Calculated properties

crystal  space group  system  method  remark  result  expt.
Bi2InSbTe6  Pm, no. 6  2D sheet, 1 layer  PBE+D3  -  calculated bandgap 0.40 eV  -
Si2CGe(100) surface  Pmn2_1, no. 31  6.9 Å film  WC  -  ionisation energy 4.81 eV  -
W3Ag  Pm-3m, no. 221  neutral Ag vacancy, 32-atom cell, W-rich  PET-MAD-S 1.6 (machine-learned potential)  -  E_form 4.38 eV  -
2H-SnS2  P-3m1  sheet, 4 layers  LDA  -  ionisation energy 6.55 eV  SnS2 (P-3m1): ionisation energy = 6.44 eV (single crystal, 300 K, slight surface contamination, possible band bending, XPS)
Zr4Co4Bi3Sb  P-43m, no. 215  -  PBEsol  -  hole effective mass (harmonic mean over directions) 1.215 m0; mixing enthalpy with respect to F-43m ZrCoBi and F-43m ZrCoSb 2.304 meV atom⁻¹  -
CoZnAsBr(11-20) surface  R3m, no. 160  3.5 Å film  PBEsol  -  specific surface energy 0.44 J/m2  -
L10 PtFe  P4/mmm  (110) surface, 7.6 Å film  PBEsol  -  specific surface energy 2.56 J/m2  -
NiGe  -  slab cut parallel to the (001) plane, about 12 Å thick  PBEsol  -  lattice constant a 3.433 angstrom; cell length b 5.321 angstrom; mean nearest-neighbor separation 2.329 angstrom; out-of-plane distance between the outermost atoms 10.26 angstrom  -
Ge3C(11-20) surface  R3m, no. 160  5.4 Å film  PBE  -  workfunction 4.54 eV  -
Ni6Al5In4  R3, no. 146  -  PBE  -  atomic volume 15.8 Å^3/atom  -
LiNbO3-type ZnTiO3(11-20) surface  -  7.7 Å film  PBE  -  specific surface energy 0.95 J/m2  -
Ga2PSb  -  (11-20) film, about 8 Å thick, with Bi for the outermost Sb  HSEsol  -  calculated bandgap 1.51 eV  -
Ni2GeSi  Pmm2, no. 25  -  PBEsol  without LO-TO splitting  maximum zone-center phonon frequency (no LO-TO splitting) 372 cm^-1  -
AlB2-type NbB2  -  -  SCAN  -  mean density of states in a window of roughly ±0.4 eV centred on E_F 0.317 states/eV per atom  -
wurtzite AlAs(11-20) surface  P6_3mc, no. 186  6.1 Å film  PBE  -  ionisation energy 5.44 eV  AlAs (F-43m): ionisation energy = 6 eV
LaAgCu(11-20) surface  P-6m2, no. 187  6.9 Å film  PBE  -  workfunction 3.44 eV  -
CdZn4S4Te  R3m, no. 160  -  PBEsol  doubtful: it includes the strain energy of another functional's geometry  formation enthalpy -0.57 eV per atom  -
Fe  Fm-3m, no. 225  -  PW91  doubtful  mean density of states in a window of roughly ±0.2 eV centred on E_F 1.613 states/eV per atom; average band velocity magnitude at E_F 3.781 10⁵ m/s  -
TlAlF4  I4/mcm, no. 140  S substitutional on F (1-fold site), 1 in 16  PBEsol  -  highest spin magnetic moment among all atomic sites 0.317 μ_B  -
Sc2AlN3(001) surface  I4/mmm, no. 139  13.1 Å film  RPBE  -  electron affinity (EA) 2.48 eV  -
Ga3BP3Sb  P3m1, no. 156  -  PBEsol  -  mean density of states in a window of roughly ±0.4 eV centred on E_F 0.137 states/eV per atom  -
ScRu  R-3m, no. 166  under +2% of biaxial strain in the (111) plane  LDA  -  mean density of states in a window of roughly ±0.4 eV centred on E_F 0.830 states/eV per atom  -
Pt2Ni2GeSi3  Pm, no. 6  -  PBEsol  -  mean density of states in a window of roughly ±0.4 eV centred on E_F 0.260 states/eV per atom  -
FeNi2(001) surface  P2/m, no. 10  6.0 Å film  PET-OMat-S (machine-learned potential)  -  specific surface energy 2.21 J/m2  -
GeSSe  -  2D sheet  rSCAN  doubtful  ionisation energy 5.75 eV  -
ZnTe  I-4m2, no. 119  Cl substitutional on Te, under +1.2% of biaxial strain in the (001) plane, 25% Cl  PBE  -  lattice constant a 4.423 angstrom; average distance from the dopant site to its 4 nearest neighbors 2.672 angstrom; relative variation of the volume per atom -0.091 %  -
TiSnSSe3  Pm, no. 6  2D sheet, 1 layer  r2SCAN+rVV10  doubtful  workfunction 5.96 eV  -
Pt8GeSi3  C2/m  -  PBEsol  -  mean density of states in a window of roughly ±0.4 eV centred on E_F 0.268 states/eV per atom  -
In4AsSbP2  Amm2, no. 38  -  PBE  -  formation enthalpy -0.17 eV per atom  -
WMoN2(110) surface  Pmm2, no. 25  5.0 Å film  r2SCAN  -  workfunction 3.75 eV  -
Li4ZrO4  Cmcm, no. 63  N substitutional on O (site 1 of 2), 6.25% N  PBEsol  -  total spin moment per cell 0.999 μ_B; highest spin magnetic moment among all atomic sites 0.520 μ_B  -
LaSeBr  Pnma, no. 62  -  PBE  -  electron effective mass m* 1.32 m0  -